Calculated properties

When a Zn atom (bonded to 4 O; 3.89 Å from the defect) at an O vacancy holding one H (charge -1; as H on metal; the missing O was bonded to 1 Ga and 3 Zn; nearest metals Zn at 1.8 Å, Zn at 1.9 Å, Zn at 2.0 Å, Ga at 3.0 Å and In at 3.3 Å) in amorphous InGaZnO4 is calculated with HSE06 on r2SCAN geometries (remark: such values missed their lab check; a learned potential made the glass; it may ionize in a larger cell; metals trap two of the electrons, and in HSE06 such forms are almost never as stable as charge +1; the sign means little, as η is near 1), the nuclear quadrupole coupling constant C_Q of ⁶⁷Zn is 11.8 MHz.